DFT results

We ran r2SCAN+rVV10 on ThH2Br2 [R-3m] and found that its hole effective mass in the ab plane is 2.2 m₀ and its m_h* along c is 1.4 m₀.

When Mg2Ge2As3P [C2] is calculated with r2SCAN, the hole eff. mass (14° from bc-plane normal) is 0.26 m₀, the m_h* (14° from c) is 0.56 m₀ and the m_h* along b is 0.56 m₀.

When Cl7 Sc1 Tl4 [C2/m, No. 12] is calculated with r2SCAN+rVV10, the m_h* along b is 1.2 m₀, the m_h* at 23° from [101] is 1.3 m₀ and the m_h* (28° from c) is 5.3 m₀.

We ran r2SCAN+rVV10 on K3 Np1 S6 Y2 [C2/m, No. 12] and found that its m_h* along b is 4.6 m₀, its effective mass of holes at 4° to the a-axis is 13 m₀ and its hole effective mass at 4 degrees from the direction perpendicular to the ab plane is 42 m₀.